DFT results

The 119Sn Mössbauer spectrum of Nb6GaSn (Amm2) was studied in r²SCAN, where its Sn Mössbauer isomer shift with respect to CaSnO<sub>3</sub> or SnO<sub>2</sub> equals 1.46 mm/s, its Mössbauer quadrupole splitting of tin equals 0.09 mm/s, its EFG tensor eigenvalue V<sub>zz</sub> for Sn equals -0.99 ×10²¹ V/m² and its asymmetry parameter of the electric field gradient at Sn equals 0.56.
Within r²SCAN+rVV10, 119Sn Mössbauer spectroscopy of rhombohedral Bi1 Sb1 Sn2 (R-3m) is found to have a Sn Mössbauer isomer shift with respect to CaSnO<sub>3</sub> or SnO<sub>2</sub> of 2.56 mm/s.
119Sn Mössbauer spectroscopy of triclinic C<sub>6</sub>H<sub>16</sub>O<sub>4</sub>SSn (P-1) was studied in r²SCAN+rVV10, where its Sn Mössbauer isomer shift with respect to CaSnO<sub>3</sub> or SnO<sub>2</sub> equals 1.36 mm/s, its Mössbauer quadrupole splitting of tin equals 4.43 mm/s, its EFG tensor eigenvalue V<sub>zz</sub> for Sn equals -53.2 ×10²¹ V/m² and its asymmetry parameter of the electric field gradient at Sn equals 0.16.
Within r²SCAN+rVV10, 119Sn Mössbauer spectroscopy of monoclinic F2 N2 Sn1 (Cm) is found to have a Sn Mössbauer isomer shift with respect to CaSnO<sub>3</sub> or SnO<sub>2</sub> of 3.87 mm/s, a Mössbauer quadrupole splitting of tin of 2.02 mm/s, an EFG tensor eigenvalue V<sub>zz</sub> for Sn of -22.4 ×10²¹ V/m² and an asymmetry parameter of the electric field gradient at Sn of 0.73.
119Sn Mössbauer spectroscopy of hexagonal Cu1 Dy1 Sn1 (P6<sub>3</sub>/mmc) was studied in r²SCAN, where its Sn Mössbauer isomer shift with respect to CaSnO<sub>3</sub> or SnO<sub>2</sub> equals 1.64 mm/s, its Mössbauer quadrupole splitting of tin equals -0.27 mm/s, its EFG tensor eigenvalue V<sub>zz</sub> for Sn equals 3.23 ×10²¹ V/m² and its asymmetry parameter of the electric field gradient at Sn equals 0.00.
119Sn Mössbauer spectroscopy of orthorhombic Ag5 Au2 Sn1 (Pbam) was studied in r²SCAN, where its Sn Mössbauer isomer shift with respect to CaSnO<sub>3</sub> or SnO<sub>2</sub> equals 2.06 mm/s, its Mössbauer quadrupole splitting of tin equals 0.26 mm/s, its EFG tensor eigenvalue V<sub>zz</sub> for Sn equals -3.07 ×10²¹ V/m² and its asymmetry parameter of the electric field gradient at Sn equals 0.49.
Within r²SCAN, 119Sn Mössbauer spectroscopy of monoclinic Pd1 Sn2 Ti8 (C2/m) is found to have a Sn Mössbauer isomer shift with respect to CaSnO<sub>3</sub> or SnO<sub>2</sub> of 1.58 mm/s, a Mössbauer quadrupole splitting of tin of 0.25 mm/s, an EFG tensor eigenvalue V<sub>zz</sub> for Sn of -2.60 ×10²¹ V/m² and an asymmetry parameter of the electric field gradient at Sn of 0.97.
Within r²SCAN+rVV10, 119Sn Mössbauer spectroscopy of triclinic Rb2 Sn1 Te3 (P-1) is found to have a Sn Mössbauer isomer shift with respect to CaSnO<sub>3</sub> or SnO<sub>2</sub> of 1.76 mm/s, a Mössbauer quadrupole splitting of tin of -1.00 mm/s, an EFG tensor eigenvalue V<sub>zz</sub> for Sn of 10.6 ×10²¹ V/m² and an asymmetry parameter of the electric field gradient at Sn of 0.91.